At the DFT-HSE06 level, a double perovskite Ca2CoTeO6(010) slab (film 5.6 angstroms in thickness) shows an electron affinity of 4.57 eV.